Calculated properties

When strontium-doped ZrO<sub>2</sub>, monoclinic P21/c polymorph, 3.12% cation-site substitution, 1.56% of O sites vacant as compensation (epitaxially strained to the (001) plane of the polar phase at +2% biaxial strain, in its own lowest-energy orientation, single Zr<sub>31</sub>SrO<sub>63</sub> SQS) is calculated with r2SCAN meta-GGA (remark: not checked against measurements), the one third of the trace of the static dielectric tensor at fixed strain is 20.2, the static relative permittivity perpendicular to the film, strain fixed, long and twofold axes in-plane is 22.6, the direction-averaged optical permittivity is 4.77, the lowest principal low-frequency permittivity at constant strain, electronic plus ionic is 17.2, the intermediate principal value of the clamped static dielectric tensor is 20.8 and the largest principal low-frequency dielectric constant, clamped (fixed strain) is 22.6.
When gaseous FeBr(CO)3 (name: bromotricarbonyliron) is calculated with ωB97X-D3(BJ) (remark: a ground state's spin is unsure), the minimum Hirshfeld spin population on a single CO ligand is -0.06 and the maximum Hirshfeld spin on an individual carbonyl ligand is -0.02.
When the reaction Sn (second layer) + Si (top layer) → Sn (top layer) + Si (second layer) (direct exchange between the top two layers; the two bonded atoms swap places directly, with no adatom or vacancy to help) on H-covered Si(001)-2×1, strained by −1.5% in its plane (2.29 nm² cell) is calculated with transition-state theory on HSE06-D3(BJ)//r2SCAN+rVV10 with a ωB97M-V cluster correction (remark: not checked against measurements), the log10 of the rate coefficient for crossing the barrier, in s⁻¹, at 400 °C is -11.0, the log10 of the rate coefficient for crossing the barrier, in s⁻¹, at 600 °C is -5.3, the log10 of the rate coefficient for crossing the barrier, in s⁻¹, at 800 °C is -1.7 and the log10 of the rate coefficient for crossing the barrier, in s⁻¹, at 1000 °C is 0.8.
When the gas-phase dissociative ionization e⁻ + GeH2Cl → GeHCl⁺ + H + 2 e⁻ is calculated with PBE0-D3(BJ)//ωB97X-D3(BJ) (remark: not checked against measurements), the E<sub>th</sub> (thermochemical, 0 K) is 11.20 eV.
We ran ωB97M-V//ωB97X-D3(BJ) on RuCl2(NH2)⁺ → NH2⁺ + RuCl2 (gas phase) (remark: not checked against measurements) and found that its 0 K dissociation energy is 4.53 eV.
When CH<sub>3</sub>NC(CH<sub>3</sub>)(O)NCH<sub>3</sub>/Ir(111) is calculated with optB88-vdW//rev-vdW-DF2 (remark: the same calculation in rev-vdW-DF2 missed its lab check), the formation energy relative to CH<sub>4</sub>(g), NH<sub>3</sub>(g), H<sub>2</sub>O(g) and H<sub>2</sub>(g) is 3.91 eV.
We ran ωB97M-V//PBE0-D3(BJ) on gaseous Cu(iPrCp)2 and found that its ground-state multiplicity is 2.
When gaseous BHCl2 (name: dichloroborane) is calculated with r2SCAN-D4//ωB97X-D3(BJ) (remark: this method's mean absolute error is over its lab check's limit), the IE_v is 11.42 eV.
We ran transition-state theory on HSE06-D3(BJ)//r2SCAN+rVV10 on the reaction Si-H* + Hacac → Si-acac* + H2 (Hacac = acetylacetone (enol)) on H/Si(100)-(2×1) at one H per dimer atom (1.18 nm² slab cell, gas phase at 10 Pa) (remark: r2SCAN+rVV10 missed its lab check on sticking probabilities; a higher saddle may lie on the way) and found that its Arrhenius activation energy of the surface reaction starting from the adsorbed state at 250 °C is 1.28 eV, its log10 of the rate constant from the adsorbed state in s⁻¹ at 250 °C is 0.0, its log10 of the backward rate constant (s⁻¹) at 250 °C is -2.3 and its log10 of the reaction probability per surface collision at 250 °C is -13.9.
When an isolated pair of neutral Co and Ir atoms (lowest electronic state found, spin-unrestricted) is calculated with scalar-relativistic r2SCAN, the net number of unpaired electrons at 0.35 Å is 0.00, the net number of unpaired electrons at 0.4 Å is 0.00, the net number of unpaired electrons at 0.45 Å is 0.00, the net number of unpaired electrons at 0.5 Å is 2, the net number of unpaired electrons at 0.7 Å is 2 and the net number of unpaired electrons at 0.8 Å is 2.
When the reaction O-H* + Hf(OtBu)4 → O-Hf(OtBu)3* + tBuOH (Hf(OtBu)4 = tetrakis(tert-butoxo)hafnium) at a full inhibitor layer of butylphosphonic acid (bound by BuPO3H2 + OH* → PC4H10O3* + H2O; 3.3 per nm²), less one molecule per cell, on a-HfO<sub>2</sub> (6.7 OH/nm²) (1.19 nm² surface unit cell) is calculated with r2SCAN+rVV10 (remark: not checked against measurements; a surface atom is drawn up, over an unknown barrier; an unconfirmed saddle; one patch of a glass that a learned potential made), the saddle-point energy relative to the isolated reactants is -0.27 eV and the ΔE<sub>TS</sub> = E<sub>TS</sub>(with inhibitor) − E<sub>TS</sub>(without inhibitor), best site on each surface is 1.80 eV.
We ran r2SCAN meta-GGA on the (11-24)[1-100] symmetrical tilt boundary in hexagonal close-packed rhenium and found that its smallest distance between two Re atoms is 2.49 Å.
We ran RPBE//r2SCAN+rVV10 on a neutral In atom on Ga's site in clean GaN (11-20) facet (surface cell area 1.14 nm²) (remark: r2SCAN+rVV10 missed its lab check) and found that its segregation energy from the fifth atomic layer to the top atomic layer (negative if favourable) is -0.41 eV, its segregation energy from the fifth atomic layer to the second atomic layer (negative if favourable) is -0.08 eV, its energy of segregation to atomic layer 3 from atomic layer 5 (negative values favor segregation) is -0.07 eV and its segregation energy from the fifth atomic layer to the fourth atomic layer (negative if favourable) is 0.02 eV.
We ran GGA-PBEsol on the Cr<sub>Mo</sub> defect in α-MoSi<sub>2</sub> [#139] (remark: not checked against measurements) and found that its lowest principal elastic dipole moment (positive sign: defect expands the lattice) is -6.5 eV, its second-largest principal component of the elastic dipole tensor (positive if the defect expands the lattice) is -5.7 eV and its P<sub>1</sub> (elastic dipole principal values ordered P<sub>1</sub> ≥ P<sub>2</sub> ≥ P<sub>3</sub>, positive for dilatation of the crystal) is -5.7 eV.
When atomic O adsorbed on amorphous Al2O3 with 7.2 F per nm² (coverage 0.90 per nm²) is calculated with HSE06-D3//r2SCAN+rVV10 (remark: not checked against measurements; one small patch, and a learned potential made the glass; the surface is metastable, as it has a lower form; a bond of the surface opens), the electronic adsorption energy ΔE<sub>ads</sub>, exothermic negative is -1.99 eV and the adsorption energy E<sub>ads</sub>, with ½ E(O<sub>2</sub>) as the adsorbate reference is 0.73 eV.
When InGaZnO4 (R3m) with Lu on 25% of the Zn sites (3.1×10²¹ cm⁻³) (crystal with Ga and Zn in separate layers, periodic array of neutral dopants, at the undoped r2SCAN lattice, no spin-orbit coupling) is calculated with TASK on r2SCAN geometries (remark: not checked against measurements), the ΔE on doping of the lowest split VBM level is -1.004 eV, the weight of the lowest split VBM level in the spectral function is 21 %, the doping shift ΔE<sub>v</sub> of the second-lowest-energy component of the split VB edge is -0.520 eV and the spectral weight of the second-lowest sublevel of the split valence band edge is 51 %.